Simulation summary

We ran HSEsol on Al5NiTi in No. 8 and found that its density of states within about 0.4 eV of the Fermi level is 0.363 states/eV per atom.

We ran r2SCAN meta-GGA on In substituting for Au (site 2 of 3) in Ba2Au4Ga3Sn in C222 (1 in 12) and found that its density of states within about 0.4 eV of the Fermi level is 0.456 states/eV per atom.

When Sc2GeN in P63/mmc is calculated with HSE06 hybrid DFT, the theoretical band gap is 0.00 eV.

We ran DFT (PBEsol) on a Sn2Ir2Ca(110) slab in No. 129 (film thickness 4.4 Å) (remark: doubtful) and found that its density of states within about 0.2 eV of the Fermi level is 0.467 states/eV per atom.

When In-site Cd (site 1 of 4) in Ga3In4As3Sb4 in No. 1 (1 out of 8) is calculated with PET-OMAD-S (machine-learned potential), the substitution energy is 0.41 eV.

We ran MVS on a neutral Sn interstitial in LaSnSe in I4/mmm (30-atom cell) and found that its density of states within about 0.4 eV of the Fermi level is 0.211 states/eV per atom.

We ran DFT (PBEsol) on a (100)-cut slab of Ga4Ti2La (ca. 14 Å thick, in the ordered crystal's own setting, outermost Ga sites occupied by Zn) and found that its mean distance to the nearest neighbour is 2.712 Å, its height between the outermost atoms is 12.90 Å and its distance from a replaced site to the nearest atom of the rest of the film is 2.676 Å.

We ran LAK on W12V13Ti2 in No. 8 (dopants far apart) and found that its density of states within about 0.4 eV of the Fermi level is 1.038 states/eV per atom.

We ran DFT (PBEsol) on an In5Hf4Mg(101) slab in No. 123 (film thickness 6.1 Å) and found that its density of states within about 0.2 eV of the Fermi level is 1.101 states/eV per atom.

We ran r²SCAN+SOC on a neutral Sn-on-Au antisite in SrAu2ZnSn in I-4m2 (25-atom cell, from the pure elements) (remark: doubtful: it includes the strain energy of another functional's geometry) and found that its formation energy is 0.42 eV.

When a neutral Ir-on-In antisite defect in InIr7 in No. 225 (32-atom host supercell, In-rich regime) is calculated with LAK (remark: doubtful: it includes the strain energy of another functional's geometry), the formation energy is -0.17 eV.

We ran DFT (PBEsol) on a Zr2HfSc(001) slab in No. 62 (film thickness 12.8 Å) and found that its surface energy is 1.93 J/m².

When the (100) surface of Nb2W2Mo3 in C2/m (14.9 Å film) is calculated with r²SCAN+SOC, the work function is 3.87 eV.

When Hf3NbC2Si2 in P3m1 is calculated with DFT (PBEsol), the bulk modulus is 185 GPa.

We ran LAK on Zn-site Ta in ZnO (1 out of 18) (remark: doubtful: it includes the strain energy of another functional's geometry) and found that its substitution energy is 1.82 eV.

When Ti3NbAl12 in Im-3m is calculated with HSE06 hybrid DFT (remark: doubtful: it includes the strain energy of another functional's geometry), the formation energy is -0.39 eV per atom.

We ran DFT (PBEsol) on Ba5SrLu4O10Te2 in I4mm (remark: doubtful) and found that its hole mass (harmonic mean over directions) is 0.634 m_e.

When the (11-20) surface of NbAu2 in P6/mmm (4.6 Å film) is calculated with rev-vdW-DF2, the density of states within about 0.2 eV of the Fermi level is 1.274 states/eV per atom.

We ran HISS on CaNbO3 in R3c and found that its density of states within about 0.2 eV of the Fermi level is 0.280 states/eV per atom.

When Mg-site Ag in Pt2YMg4 in No. 136 (1 out of 32) is calculated with r2SCAN meta-GGA, the density of states within about 0.4 eV of the Fermi level is 0.484 states/eV per atom.

When a neutral Au-on-Ru antisite defect in AuRu2La5 in No. 69 (32-atom supercell) is calculated with HSE06 hybrid DFT, the density of states within about 0.4 eV of the Fermi level is 0.804 states/eV per atom.

When Ca2ZnGa6 in C2/m is calculated with DFT (PBEsol), the formation energy is -0.35 eV per atom.

We ran PET-OMat-S (machine-learned potential) on an ordered Mg0.5Cd0.5Te(11-20) slab in No. 160 (film thickness 11.4 Å) and found that its surface energy is 0.25 J/m².

We ran DFT-LDA on W-site Re in AlWO4 in No. 12 (1 out of 6) and found that its net spin moment of the cell is 1 μB and its largest spin moment on one atom is 0.543 μB.

We ran rVV10+SOC on TlK2Cl3 in No. 71 and found that its formation energy is -1.81 eV per atom.

When a 2D form of ordered Hf0.5Zr0.5VSe4 in No. 12 (layer number N = 1) is calculated with HSE06+D3(BJ), the theoretical band gap is 0.00 eV.

When Hg2PdZr in No. 123 is calculated with DFT (PBEsol), the theoretical band gap is 0.00 eV.

We ran r2SCAN meta-GGA on a neutral vacant Si site (site 2 of 2) in NpSi3 in No. 123 (32-atom host supercell, Np-rich regime) (remark: doubtful) and found that its formation energy is 0.13 eV.

We ran r²SCAN+D3(BJ)-ATM on Zr4Au4AlGa3 in P-43m (remark: doubtful) and found that its static dielectric constant is 22.2.

We ran DFT-LDA on Al4CuTi5 in No. 123 (remark: doubtful: it includes the strain energy of another functional's geometry) and found that its formation energy is -0.36 eV per atom.

We ran r2SCAN meta-GGA on Hf2BC3 in Imm2 and found that its volume is 9.5 Å³ per atom.

When a neutral Ti-on-Ir antisite defect in IrTiSi in No. 62 (24-atom supercell) is calculated with revTPSS (remark: doubtful: the average over energy may be far from the value at the Fermi level itself, and can even change the other way), the density of states within about 0.4 eV of the Fermi level is 0.637 states/eV per atom.